bare TiN(100), reaction SiH3(NSi2H6) → SiH3* + NSi2H6* at a full inhibitor layer of butanethiol (bound by BuSH → C4H9S* + ½ H2; 5.6 per nm²), 1.78 nm² cell by rev-vdW-DF2//r2SCAN+rVV10 (remark: not checked against measurements; from a constrained structure, not a true saddle; the inhibitors move aside, over an unknown barrier; the reference layer relaxed to a lower form) => apparent activation energy relative to the separated reactants 4.46 eV, reaction barrier from the adsorbed state 4.76 eV, shift of the transition-state energy by the inhibitor, inhibited less uninhibited surface, each at its best site 5.98 eV
amorphous HfO2 surface with an OH density of 6.7 nm⁻², reaction O-H* + HfCl4 → O-HfCl3* + HCl at a full inhibitor layer of 1,3-dimethylimidazol-2-ylidene (bound by IMe + H* → C5H9N2*; 0.8 per nm²), supercell area of 1.19 nm² by r2SCAN+rVV10 (remark: not checked against measurements; one patch of a glass that a learned potential made) => reaction energy to the fully separated products, referenced to the separated reactants -1.34 eV